Calculated properties

PET-OMAD-S (machine-learned potential) run on Ti3Nb2N5 [R-3m] finished: incompressibility = 283 GPa
SevenNet-0 (machine-learned potential) run on Pb2TiNbO6 [P4/mmm] finished: incompressibility = 167 GPa